Computed values

When NiPtRu2 [P3m1] (-1.5% biaxial strain in the (0001) plane) is calculated with PET-OMAD-S (machine-learned potential), the strain energy E_s is 10.51 meV per atom and the average in-plane stress (tensile positive) is -8.831 GPa.
We ran MEAM (force field) on Y3Pd4 [R-3] (+3% uniaxial strain along [0001]) and found that its strain energy E_s is 8.861 meV per atom and its uniaxial normal stress (compression negative) is 4.586 GPa.
When a two-dimensional crystal of GeBi2Se2Te2 (-2% uniaxial strain in its plane, at right angles to a shortest lattice vector) is calculated with PET-OMAD-S (machine-learned potential), the strain energy E_s is 1.523 meV per atom and the uniaxial stress (tension positive) is -1.157 N/m.
We ran DFT (PBEsol) on Ga3AlAs4 [R3m] (+2% uniaxial strain along [1-100]) and found that its strain energy E_s is 3.089 meV per atom and its uniaxial normal stress (compression negative) is 2.182 GPa.
We ran MACE-MPA-0 (machine-learned potential) on Pd3Mg3As4 [P-43m] (+0.8% uniaxial strain along [111]) and found that its strain energy E_s is -0.283 meV per atom and its uniaxial normal stress (compression negative) is -0.447 GPa.
When rock-salt TiN [Fm-3m] (+1% uniaxial strain along [001]) is calculated with MEAM (force field), the strain energy E_s is 1.737 meV per atom and the uniaxial normal stress (compression negative) is 5.755 GPa.
When Ta2AsP [Imm2] (+1.6% biaxial strain in the (100) plane, other dimensions held) is calculated with MACE-MPA-0 (machine-learned potential), the strain energy E_s is 11.48 meV per atom and the average in-plane stress (tensile positive) is 6.668 GPa.
When Al2Cu4Ni [R3m] (+1.5% biaxial strain in the (0001) plane) is calculated with EAM (force field) (remark: doubtful: it relaxed to a cell whose proportions differ from the given one's by over 8%), the strain energy E_s is 2.369 meV per atom and the average in-plane stress (tensile positive) is 1.879 GPa.
When Al2Ga3InP2As4 [P1] (-2% uniaxial strain along [100]) is calculated with PET-OMat-S (machine-learned potential), the strain energy E_s is 3.085 meV per atom and the uniaxial normal stress (compression negative) is -2.036 GPa.
We ran PET-OMat-S (machine-learned potential) on Bi2FeAlO6 [R3] (+1% biaxial strain in the (0001) plane) (remark: not the ground state) and found that its strain energy E_s is 2.516 meV per atom and its average in-plane stress (tensile positive) is 3.247 GPa.
We ran CHGNet 0.3.0 (machine-learned potential) on Ni3RuSi4 [Pm] (-0.5% biaxial strain in the (001) plane) and found that its strain energy E_s is 0.201 meV per atom and its average in-plane stress (tensile positive) is -0.428 GPa.
When In5GaN6 [P3m1] (+3% biaxial strain in the (11-20) plane, other dimensions held) is calculated with DFT (PBE), the strain energy E_s is 23.16 meV per atom and the average in-plane stress (tensile positive) is 7.746 GPa.
We ran SevenNet-0 (machine-learned potential) on Ni4Pt3IrSi8 [Pm] (-0.8% uniaxial strain along [100]) and found that its strain energy E_s is 0.269 meV per atom and its uniaxial normal stress (compression negative) is -0.785 GPa.
We ran PET-OMAD-S (machine-learned potential) on Hf2CdMgO6 [R3] (+1.12% shear strain between [0001] and [11-20]) and found that its strain energy E_s is 0.239 meV per atom and its shear stress component is 0.562 GPa.
We ran PET-OMat-S (machine-learned potential) on ZnMgO2 [R-3m] (-0.8% uniaxial strain along [1-100]) and found that its strain energy E_s is 0.442 meV per atom and its uniaxial normal stress (compression negative) is -1.782 GPa.
When GaInCu2O4 [P-3m1] (+1.2% biaxial strain in the (0001) plane) is calculated with DFT (PBE), the strain energy E_s is 2.262 meV per atom and the average in-plane stress (tensile positive) is 2.286 GPa.